crystal & symmetry & case & functional & remark & result \\
\hline
TlCu2Te2 & I4/mmm & Ni substituting for Cu, 1 out of 10 & DFT (PBE) & - & density of states within about 0.4 eV of the Fermi energy 0.419 states/eV per atom \\
theta-Al2O3 & C2/m & (001) surface, 21.7 Å film & DFT (LDA) & - & ionization energy 6.89 eV \\
ordered In0.75Ga0.25N & Cm & - & DFT (PBEsol) & - & cell volume per atom 14.4 Å³/atom \\
NbRu3Al2 & P-3m1 & - & PET-MAD-S 1.6 (machine-learned potential) & without LO-TO splitting & top zone-centre optical mode 312 1/cm \\
GaInPAs(11-20) & R3m & film thickness 4.1 Å & SCAN & - & ionization energy 5.54 eV \\
AlGa5N6 & Cm & neutral Al interstitial, 24-atom simulation cell & DFT (PBE) & - & largest displacement magnitude among host-lattice atoms 1.898 angstrom \\
ordered Ga0.4Al0.6As(100) & I-4m2 & film thickness 8.1 Å & PBE+D3(BJ) & doubtful: it includes the strain energy of another functional's geometry & surface energy 0.91 J/m2 \\
3R-calcium disilicide(11-20) & - & film thickness 9.5 Å & WC & - & density of states within about 0.2 eV of the Fermi energy 0.478 states/eV per atom \\